First-principles data

NbS<sub>8</sub>Sn<sub>2</sub>Zr (space group Pm, monoclinic), point defect Al<sub>Sn</sub> (site 2 of 2), 1 in 8 | DFT-LDA (remark: doubtful: it includes the strain energy of another functional's geometry) | substitution energy -1.43 eV
ordered W<sub>0.5</sub>Mo<sub>0.5</sub>Se<sub>2</sub> (space group R3m, rhombohedral) | r2SCAN+rVV10 | lattice constant a 3.305 Å | lattice constant c 39.34 Å
Ni<sub>8</sub>W (space group I4/mmm, tetragonal) | GGA-PBEsol | density of states within about 0.2 eV of the Fermi level 1.204 states/eV per atom | shear modulus (Hill average) 102.5 GPa | Young's modulus (Hill average) 270.0 GPa | elastic constant C11 416.2 GPa | elastic constant C12 116.0 GPa | elastic constant C13 207.2 GPa
UNi2Sn (space group Fm-3m), (110) surface, 9.0 Å film | GGA-PBEsol | density of states within about 0.2 eV of the Fermi level 1.831 states/eV per atom | spin polarisation near the Fermi level 59.63 % | largest spin moment on one atom 1.818 μB
(100)-oriented Cu<sub>2</sub>O<sub>2</sub>Se<sub>2</sub>Sr<sub>2</sub>Zn surface (space group I4/mmm, tetragonal), 8.1 Å film | r2SCAN+D3(BJ)-ATM | ionization energy 3.88 eV
(10-10)-oriented AuCa<sub>3</sub>Ge<sub>2</sub>Sn<sub>3</sub> surface (space group P-62m, hexagonal), 6.5 Å film | HSE (remark: doubtful) | work function 3.21 eV
LiAlSe2 (space group I-42d), (110) surface, 6.2 Å film | HSE | electron affinity 3.25 eV
Ni<sub>2</sub>Se<sub>3</sub> (space group R-3c, rhombohedral) | PBEsol+DMFT | largest lasting moment of a d shell in the paramagnet 0.120 μB | largest instantaneous moment of a d shell 1.084 μB
BaCu4P2 (space group C2/m), (110) surface, 11.4 Å film | HSEsol+SOC | computed band gap 0.00 eV
Ba<sub>2</sub>Cd<sub>2</sub>Sb<sub>3</sub> (space group C2/m, monoclinic), point defect Ag<sub>Cd</sub> (site 1 of 2), 12.5% Ag | r²SCAN | lattice constant a 18.31 Å | lattice constant b 4.830 Å | lattice constant c 13.56 Å | mean distance from the doped site to its 4 nearest neighbours 2.943 Å | change in volume per atom -0.404 %
BiCu<sub>2</sub>Sc<sub>2</sub> (space group P4/mbm, tetragonal), neutral point defect V<sub>Bi</sub>, 30-atom cell | r2SCAN+rVV10 | density of states within about 0.4 eV of the Fermi level 0.570 states/eV per atom
ScNbFeGe2 (space group C2/m) | HISS+SOC (remark: doubtful: the average over energy may be far from the value at the Fermi level itself, and can even change the other way) | density of states within about 0.4 eV of the Fermi level 0.408 states/eV per atom
Cl<sub>10</sub>Cs<sub>3</sub>RbTl<sub>2</sub> (space group Pmm2, orthorhombic) | PET-MAD-S 1.6 (machine-learned potential) | highest zone-centre vibration of the computed cell 300.3 cm⁻¹
(101)-oriented ThCr2Si2-type Co<sub>2</sub>Si<sub>2</sub>Sm surface, 3.6 Å film | PBEsol+SOC (remark: doubtful) | net moment 1.12 μB/atom
GeSiCSn (space group Pmc21), Ga substituting for Si, 1 in 8 | GGA-PBEsol | density of states within about 0.4 eV of the Fermi level 0.095 states/eV per atom
Ga<sub>2</sub>SeTi<sub>6</sub> (space group Fm-3m, cubic) | PBEsol+DMFT | largest lasting moment of a d shell in the paramagnet 0.105 μB | largest instantaneous moment of a d shell 1.646 μB
(100)-oriented Mo<sub>9</sub>Ta<sub>2</sub> surface (space group P-1, triclinic), 15.5 Å film | HISS+SOC | work function 4.11 eV
Ga2AlB2P5 (space group Cm), (010) surface, 5.3 Å film | HISS | electron affinity 5.15 eV
MoRu6 (space group C2/m), (001) surface, 11.9 Å film | WC | work function 4.06 eV
Cl<sub>4</sub>OOsTl (space group C2/m, monoclinic) | r2SCAN+rVV10 | lattice constant a 11.85 Å | lattice constant b 3.682 Å | lattice constant c 7.299 Å | density 6.091 g/cm³ | mean distance to the nearest neighbour 2.310 Å | β of the conventional cell 108.9 °
(11-20)-oriented Al<sub>2</sub>As<sub>2</sub>InN surface (space group P3m1, trigonal), 5.8 Å film | r2SCAN+rVV10 | ionization energy 5.36 eV
(11-20)-oriented GeNaP surface (space group P6<sub>3</sub>mc, hexagonal), 10.9 Å film | SevenNet-l3i5 (machine-learned potential) | surface energy 0.46 J/m2
(11-20)-oriented GeHf<sub>4</sub>N<sub>2</sub>P surface (space group P-6m2, hexagonal), 6.6 Å film | GGA-PBEsol | computed band gap 0.00 eV
(11-20)-oriented MnMoP<sub>2</sub> surface (space group P6<sub>3</sub>/mmc, hexagonal), 6.4 Å film | HSE | density of states within about 0.2 eV of the Fermi level 0.299 states/eV per atom | spin polarisation near the Fermi level -8.87 % | largest spin moment on one atom 3.100 μB